DFT results

compound; symmetry; functional; largest persistent d-electron local moment in the paramagnet [Bohr magnetons]; largest instantaneous d-electron local moment [Bohr magnetons]; quasiparticle mass renormalization
CoPt2Al4; R-3m; PBEsol+DMFT; 0.082; 1.356; 1.132